formula	space group	theory	result	experiment
Zr3Cu4Ge2	P-62m	DFT-PBE	shear modulus μ 71.2 GPa; elastic modulus (E) 182 GPa	-
ditantalum nitride	P$\bar{3}$m1	DFT (r2SCAN)	incompressibility 292 GPa	Ta2N (phase not stated): bulk modulus 360 GPa
YbMgSi	P-62m	DFT (r2SCAN)	ΔE$_f$ -0.54 eV atom⁻¹	-
SbC$_2$H$_5$Cl$_2$	P$\bar{1}$	r2SCAN+rVV10	ΔE$_f$ -0.39 eV atom⁻¹	-
IrTeI	F$\bar{4}$3m	r2SCAN+D3	ΔE$_f$ -0.22 eV atom⁻¹	-
Mg$_3$OC$_2$N$_4$	R3m	hybrid DFT (HSE06)	calculated smallest direct gap 4.11 eV	-
TaMnBa$_4$O$_8$	Cmmm	r2SCAN+U	magnetization M 0.00 μB/atom	-
Ge$_2$SiO$_6$	Cm	r2SCAN+rVV10	incompressibility 84 GPa	-
Rh$_2$BaB$_2$	I4/mmm	DFT (r2SCAN)	calculated VBM–CBM gap 0.00 eV	-
Pb$_3$Rh$_3$Cs	R$\bar{3}$m	DFT (r2SCAN)	magnetization M 0.00 μB/atom	-
Sn$_4$AuCs$_3$	P$\bar{4}$m2	DFT (r2SCAN)	crystal density 4.96 g/cm^3; energy relative to competing phases 44 meV atom⁻¹; cohesive energy per atom 2.70 eV atom⁻¹	-
AlNaSe$_2$	I4/mcm	r2SCANh	calculated VBM–CBM gap 3.54 eV	-
Ti$_2$USrO$_6$	C2	DFT (r2SCAN)	ΔE$_f$ -3.35 eV atom⁻¹	-
ScMnO$_3$	R3	r2SCAN+U	crystal density 4.51 g/cm^3	ScMnO3 (P63cm): density 4350 kg/m³
Ni$_4$MnGe	C2/m	r2SCAN+rVV10	crystal density 8.93 g/cm^3; cohesive energy per atom 4.73 eV atom⁻¹; N(E$_F$) 0.569 per eV per atom	-
La$_4$O$_4$S$_3$	Amm2	vdW-DF-cx	calculated VBM–CBM gap 2.27 eV	-